HSE predicts that K2MgTe2 in Ibam has a calculated E_gap of 3.17 eV.